Computed values

ordered In0.2Ga0.8 in P4/nbm by DFT-PBE → density of states within about 0.2 eV of the Fermi level 0.390 states/eV per atom
Ba2 C2 Cl1 I1 N2 S2 in Pm by GLLB-SC (remark: doubtful) → hole mass (harmonic mean over directions) 1.990 m_e
N2 Ta1 V1 in P-6m2 by DFT-PBEsol (remark: doubtful: it includes the strain energy of another functional's geometry) → energy of formation -1.5 eV per atom
S1 Se1 Zr1 in C2/m by r2SCAN+D3(BJ) (remark: doubtful) → hole mass (harmonic mean over directions) 0.436 m_e